compound	functional	remark	reaction energy at infinite separation of the adsorbed species [eV]
H scission step BHOC(CH3)(CHC(CH3)(O))* → BOC(CH3)(CHC(CH3)(O))* + H* on the (100) facet of Ir	r2SCAN+rVV10//rev-vdW-DF2	not checked against measurements	-1.13